Simulation summary

Compound & Space group & Case & Method & Result \\
\hline
UNaO$_4$ & R$\bar{3}$m, rhombohedral & (0001) biaxial strain, ε$_∥$ = +3.6%, ε$_⊥$ = 0 & DFT (r2SCAN) & mean density of states in a window of roughly ±0.2 eV centred on E$_F$ 0.396 states/eV per atom; E$_{strain}$ 31.11 meV/atom; mean in-plane stress (negative in compression) 9.367 GPa \\
Hf$_2$ZnSnO$_6$ & R3, rhombohedral & - & N12-SX & strong-absorption onset (α = 10 μm⁻¹) 4.489 eV; reflectance (589 nm) 11.08 %; real refractive index (589 nm) 1.998; 589 nm extinction coefficient 0.000; real refractive index (193 nm) 2.208; 193 nm extinction coefficient 0.731 \\